gas-phase reaction AlMe2(tBu) → AlHMe2 + Me2C=CH2 by transition-state theory on PBE0-D3(BJ) (remark: not checked against measurements) => log10(k∞/s⁻¹) at 200 °C -1.4, log10(k∞/s⁻¹) at 300 °C 1.0, log10(k∞/s⁻¹) at 400 °C 2.7
α-cristobalite SiO2 (101) with silanol number αOH = 4.9 nm⁻² (single silanols), Al atom (bonded to 3 C, and to O of the surface) of intact adsorbed Al(iBu)3, adsorption density 0.61 nm⁻² by PBEsol ΔSCF on r2SCAN+rVV10 geometries (remark: not checked against measurements) => core-level Al 2p3/2 binding-energy shift (relative to Al bonded to 3 C in gaseous Al(iBu)3) -1.08 eV
β-gallium sesquioxide, H_i-V_Ga, charge -2, on the Ga site with 4 O at 1.84 to 1.87 Å, the Ga site with 4 O at 1.84 to 1.87 Å and the Ga site with 4 O at 1.84 to 1.87 Å, atom: O with 3 Ga at 1.89 to 1.94 Å, 2.0 Å from the defect by PBEsol ΔSCF on r2SCAN geometries (remark: such values missed their lab check) => O 1s XPS chemical shift vs. the equivalent site in the defect-free crystal -1.75 eV, O 1s core-level shift with respect to the site-averaged pristine bulk value -1.64 eV
gaseous GaH2(SH) by PBE0-D3(BJ) => Ga-H bond length (central atom to ligand) 1.544 Å, Ga-S bond length (central atom to ligand) 2.190 Å, IAO net atomic charge on the central gallium atom 0.49 e, q_Bader(Ga), central atom 1.20 e